Calculated properties

At the r2SCAN level, RbH2Cl3 (C2/c) shows a volume of 24.1 Å³/atom.
At the r2SCAN level, Pa₄OsRh₃ (Pmm2) shows a states at the Fermi level per eV per atom of its element (Pa 6d) of 0.55, a states at the Fermi level per eV per atom of its element (Pa 5f) of 1.36, a states at the Fermi level per eV per atom of its element (Os 5d) of 0.16 and a states at the Fermi level per eV per atom of its element (Rh 4d) of 0.14.
At the r2SCAN+U level, SrCo₂(AsO₄)₂ (R3̄) shows a mean spins with what they induce (Co) of 3 μB.
At the HSE06 level, La(OH)Br2 (P21/m) shows a computed least direct gap of 5.27 eV, a computed band gap with spin-orbit coupling of 4.68 eV and a computed least direct gap with spin-orbit coupling of 5.18 eV.
At the r2SCAN level, YRh₄ZnAl₂ (P4/mmm) shows an interband ε2 (3 eV) of 14 and an interband ε2 (5 eV) of 8.8.
At the r2SCAN+U level, RbNaMoF₆ (P3̄1c) shows an electrons per atom (filled shells, Rb 4p) of 6.0, a band centre from the valence band top (filled shells, Rb 4p) of -8.96 eV, an electrons per atom (filled shells, Mo 4d) of 3.4, a band centre from the valence band top (filled shells, Mo 4d) of -3.84 eV, an electrons per atom (filled shells, F 2p) of 5.6 and a band centre from the valence band top (filled shells, F 2p) of -4.08 eV.
According to r2SCAN+rVV10, Ca₂SnSb₄ (P4̄m2) has an absorption of a small sphere in water (400 to 700 nm) of 15 μm²/μm³ and an absorption of a small sphere in water (700 to 1350 nm) of 7.4 μm²/μm³.
According to r2SCAN, Sc₂Cr₄Si₅ (Ibam) has an electrons per atom (filled shells, Sc 3d) of 2.1, a band centre from the Fermi level (filled shells, Sc 3d) of -2.60 eV, an electrons per atom (filled shells, Cr 3d) of 5.3, a band centre from the Fermi level (filled shells, Cr 3d) of -2.31 eV, an electrons per atom (filled shells, Si 3p) of 2.9 and a band centre from the Fermi level (filled shells, Si 3p) of -3.97 eV.
At the r2SCAN level, SrB₂S₄ (I4/m) shows an energy above hull of 62 meV/atom, a cohesive energy of 4.75 eV/atom and a density of 2.88 g/cm³.
According to r2SCAN, Ti₂AuIn (P4/mmm) has a site moments (Ti) of 0.90 μB and a site moments (Au) of 0.04 μB.
At the r2SCAN level, the 155Gd Mössbauer spectrum of GdNi₅Si₃ (Pnma) shows an isomer shift against a source in SmPd3 (Gd) of 0.45 mm/s, a quadrupole coupling (Gd) of 2.11 mm/s, a field gradient Vzz (Gd) of 4.80 ×10²¹ V/m² and a field gradient's asymmetry (Gd) of 0.09.
According to r2SCAN, BaSrCe2O6 (P21/m) has a computed least direct gap of 2.54 eV.